DFT results

With r²SCAN, we obtain for NiZr<sub>2</sub>Hf (No. 123) (on the lattice of HfZr2Pd) a density of states within about 0.2 eV of the Fermi level of 1.053 states/eV per atom and a mean Fermi velocity of 2.771 10⁵ m/s.
Calculations on Zn<sub>2</sub>RbCsAs<sub>2</sub> (No. 164) with PBEsol yield a calculated smallest direct gap of 0.320 eV.
Calculations on LiNaK<sub>2</sub>SSe (No. 25) (-1% biaxial strain in the (100) plane) with PBEsol yield a static permittivity of 9.7.
With r²SCAN, we obtain for PdLaGeN (No. 129) a resistivity from phonons at 300 K (in the basal plane) of 41.19 μΩ cm, a resistivity from phonons at 300 K (along c) of 48.99 μΩ cm, an electron-phonon coupling constant λ of 0.489 and an electrons' mean free path at 300 K of 4.433 nm.
With PBEsol, we obtain for BaPt3Ag2 (P6/mmm) an energy of formation of -0.38 eV/atom.
Calculations on MgMoCu2 (P4/mmm) with r²SCAN yield an energy of formation of 0.15 eV/atom.
With PBEsol, we obtain for Cu<sub>2</sub>Ni (No. 164) (+0.75% uniaxial strain along [11-20]) a volume of 11.0 Å³/atom.
Calculations on LiInF4 (Cmmm) (on the lattice of LiGaF4) with TASK yield a calculated band gap of 7.20 eV.